The (001) face of Al2NiCo (P2_1, #4) (9.1-Å-thick slab) was studied in r2SCAN (remark: doubtful: it includes the strain energy of another functional's geometry), where its specific surface energy equals 2.71 J/m².

Within PBE, the (010) face of orthorhombic PtSi (Pnma, #62) (5.5-Å-thick slab) is found to have a specific surface energy of 1.39 J/m².

Within PET-MAD-S 1.6 (machine-learned potential), the (010) face of ordered TaAs0.5P0.5 (Imm2, #44) (6.8-Å-thick slab) is found to have a specific surface energy of 2.63 J/m².

Within PBEsol, the (110) face of osbornite (TiN) (4.5-Å-thick slab) (remark: doubtful: it includes the strain energy of another functional's geometry) is found to have a specific surface energy of 3.13 J/m².

The (100) face of ordered Ga0.8Al0.2P (I-4m2, #119) (3.9-Å-thick slab) was studied in PET-MAD-S 1.6 (machine-learned potential), where its specific surface energy equals 0.73 J/m².

Within LDA, the (110) face of ordered Ge0.5Si0.5O2 (I4_1md, #109) (8.6-Å-thick slab) (remark: doubtful: it includes the strain energy of another functional's geometry) is found to have a specific surface energy of 1.45 J/m².

Within PBEsol, the (100) surface of B2Te5 (I4/m) (11.5 Å film) is found to have a specific surface energy of 0.26 J/m².

The (101) face of AuNa2 (I4/mcm, #140) (11.0-Å-thick slab) was studied in LDA (remark: doubtful: it includes the strain energy of another functional's geometry), where its specific surface energy equals 0.48 J/m².

The (110) face of CsCl-type AlRh (10.6-Å-thick slab) was studied in MACE-MPA-0 (machine-learned potential), where its specific surface energy equals 1.85 J/m².

Within Stillinger-Weber (force field), the (11-20) face of ordered Zn0.5Hg0.5S0.5Se0.5 (R3m, #160) (8.1-Å-thick slab) is found to have a specific surface energy of 0.79 J/m².

Within CHGNet 0.3.0 (machine-learned potential), the (010) face of ordered Mg0.25Cd0.25Zn0.5O (Amm2, #38) (3.9-Å-thick slab) is found to have a specific surface energy of 1.91 J/m².

Within PBE, the (110) face of Fe2BaS3 (Cmcm, #63) (6.8-Å-thick slab) (remark: doubtful) is found to have a specific surface energy of 0.32 J/m².

Within PBEsol, the (111) face of cubic SnCs2Br6 (18.7-Å-thick slab) is found to have a specific surface energy of 0.07 J/m².

The (100) surface of Pb2SnSe2Te (Imm2) (8.7 Å film) was studied in PBE (remark: doubtful: it includes the strain energy of another functional's geometry), where its specific surface energy equals 0.18 J/m².

The (110) face of WGeSi (I4mm, #107) (11.6-Å-thick slab) was studied in optB86b-vdW (remark: doubtful: it includes the strain energy of another functional's geometry), where its specific surface energy equals 2.29 J/m².

The (100) face of ordered Sn0.5Si0.5O2 (Pmn2_1, #31) (8.9-Å-thick slab) was studied in PBEsol, where its specific surface energy equals 1.38 J/m².

Within PET-OMAD-S (machine-learned potential), the (010) surface of MgZn3O4 (Amm2) (3.9 Å film) is found to have a specific surface energy of 2.87 J/m².

The (100) face of costibite (CoSbS) (8.9-Å-thick slab) was studied in PBE (remark: doubtful: it includes the strain energy of another functional's geometry), where its specific surface energy equals 1.09 J/m².

The (110) face of tetrataenite (FeNi) (5.2-Å-thick slab) was studied in WC (remark: doubtful: it includes the strain energy of another functional's geometry), where its specific surface energy equals 2.74 J/m².

The (110) surface of Zr3Si (P42/n) (7.7 Å film) was studied in PBEsol, where its specific surface energy equals 1.93 J/m².

The (010) face of TiSi2 (Immm, #71) (11.9-Å-thick slab) was studied in r2SCAN, where its specific surface energy equals 1.91 J/m².

The (010) face of Al3AsSb2 (Imm2, #44) (6.3-Å-thick slab) was studied in PET-OMat-S (machine-learned potential), where its specific surface energy equals 0.57 J/m².

Within PET-OMat-S (machine-learned potential), the (100) face of CuMgP (Pnma, #62) (6.5-Å-thick slab) is found to have a specific surface energy of 0.80 J/m².

Within PET-OMat-S (machine-learned potential), the (100) face of V2Nb4C3N3 (C2/m, #12) (13.7-Å-thick slab) is found to have a specific surface energy of 2.11 J/m².